Relaxed structures from a DFT study of the gas-phase protolysis RhCl(PF3)2 + H2O2 → Rh(OOH)(PF3)2 + HCl

They can include metastable forms and fragments. Learned potentials proposed many of the starting structures.

A free molecule (6 F, 1 H, 2 O, 2 P and 1 Rh atoms, singlet), relaxed in ωB97X-D3(BJ):
12
pbc="F F F"
Rh -0.581 0.469 -0.069
F -1.175 -1.97 -1.974
P -0.132 -1.382 -0.981
F 0.079 -2.639 -0.085
F 1.146 -1.527 -1.862
F 1.908 -0.698 1.618
P 1.372 0.517 0.795
F 1.65 1.644 1.841
F 2.627 0.727 -0.107
O -2.435 0.947 -0.562
O -1.986 2.029 0.277
H -2.472 1.884 1.106

The reactants' complex (1 Cl, 6 F, 2 H, 2 O, 2 P and 1 Rh atoms, singlet), relaxed in ωB97X-D3(BJ):
14
pbc="F F F"
Rh -0.272 0.02 -0.187
Cl -1.849 -0.172 -1.895
F 1.213 -1.446 -2.537
P 0.739 -1.606 -1.073
F 2.063 -2.145 -0.45
F -0.028 -2.945 -1.196
F 2.645 0.579 1.02
P 1.174 0.204 1.37
F 0.905 1.277 2.468
F 1.477 -1.013 2.295
O -2.126 2.453 -0.406
H -2.223 1.788 -1.133
O -1.486 1.667 0.598
H -2.232 1.338 1.125
